O2RbTb (space group R-3m) | r2SCAN shifted to the HSE06 gap | n(0): 1.84 | optical permittivity ε_opt: 3.37 | index of refraction at 589 nm: 1.86 | static electronic birefringence: 0.067 | birefringence value (Δn) at λ = 589 nm: 0.071 | Abbe coefficient: 41
Sr3Bi2Te2S4 (space group R-3m) | r2SCAN+rVV10 | energy spacing of the two uppermost valence bands: 0.46 eV
ClIN2Sr4 (space group R-3m) | r2SCAN+rVV10 | effective mass of conduction electrons within the a–b plane: 0.52 mₑ | electron m* (∥ c): 0.58 mₑ
Rh4Ti3Zn (space group P4/mmm) | r²SCAN | mean imaginary part of the interband dielectric function from 800 to 2500 nm: 28